DFT results

| Formula | Symmetry | Method | Result |
|---|---|---|---|
| CdSSeZn | P3m1 | r²SCAN | lowest Γ-point phonon frequency excluding acoustic modes (imaginary reported as negative) 25.90 cm^-1; mean electronic dielectric constant ε∞ 5.868; direction-averaged n(0) 2.422 |
| Cu₂STe | P-4m2 | HSE06 | elastic constant C13 63.28 GPa; elastic constant C33 96.74 GPa; elastic constant C44 18.01 GPa; ν (Hill average) 0.396; longitudinal sound velocity vl (polycrystalline) 4.012 km s⁻¹; polycrystalline transverse sound velocity 1.664 km s⁻¹ |